We ran transition-state theory on r2SCAN+rVV10 (no better than guessing on published processes) on the initial uptake of Mo(CO)6 after the inhibitor hexafluoroacetylacetone (enol) (100 Pa; a full layer wherever it stays) on bare Mo(110) versus amorphous Si3N4 with 4.3 NH2 and 4.3 NH per nm² (precursor at 10 Pa) (remark: this method missed its lab check on sticking probabilities; first steps on ideal surfaces, not a film's selectivity; one patch of a glass that a learned potential made; the slab has a lower form; this approach missed its lab check on selectivity; uptake on Mo(110) is rough) and found that its log10 of the uptake rate ratio of Mo(110) to Si3N4 at 150 °C is -21.9, its log10 of the uptake rate ratio of Mo(110) to Si3N4 at 250 °C is -18.0 and its log10 of the uptake rate ratio of Mo(110) to Si3N4 at 350 °C is -15.3.